Q: What does r²SCAN+rVV10 with HSE06 band edges give for Zn-site Li in ordered ZnTe0.25Se0.75 (R3m, rhombohedral) (site 3a at 0 0 0.75, in the growth that favours it most)?
A: The ΔHf (EF = E_VBM + Eg/2) is -0.20 eV.

Task: estimate the r²SCAN with HSE06 band edges result for a missing Te atom in RuTe2 (Pa-3, cubic) (in the growth that favours it most).
Answer: ΔHf (EF = E_VBM + Eg/2) 2.58 eV